KNaSr₂Br₆ (R3) / HSE06 hybrid DFT / calculated maximum gap around the Fermi energy 5.672 eV / calculated energy of the lowest unoccupied state relative to the highest occupied state 5.672 eV
chalcopyrite MgGeAs₂, Ag atom occupying a Mg lattice site (Ag_Mg), substitution level 1/10 / HSE06 hybrid DFT / calculated maximum gap around the Fermi energy 1.163 eV / calculated energy of the lowest unoccupied state relative to the highest occupied state 0.000 eV